Crystal	System	Theory	Remark	Energy change on moving the solute from its most stable bulk Cu site to the most stable segregation site (negative if bound) [eV]
Σ = 13 (510)[001] symmetrical tilt grain boundary decorated with nickel in face-centred cubic Cu	boundary loaded with 1.02 solute atoms per nm²	DFT (PBEsol)	the same calculation in r2SCAN missed its lab check; the solute's site lies off the boundary plane	0.01